{"formula": "hafnium on the silicon site near the SiO2/Si3N4 interface", "case": "interface 2, depth 1.3 Å into a-SiO2, CN(N) = 1, CN(O) = 3", "xc": "HSE06", "remark": "one site in one model; shallow levels aren't counted", "stable charge across the gap of amorphous Si3N4 [e]": 0.00}